Simulation summary

atomistic model 3 of SiO2 on the (001) surface of silicon, O atom (bonded to 2 Si at 1.61 to 1.64 Å with an angle of 131°; 3.3 Å from the defect's centre; 1.6 Å into the Si from the interface) at a Si dangling bond (backed by three Si, a model of the Pb1 centre) (charge +1; 1.4 Å into the Si from the interface) in a stack; HSE06 hybrid DFT (remark: one small model of the interface); q_IAO(O) in the ground state -0.91 e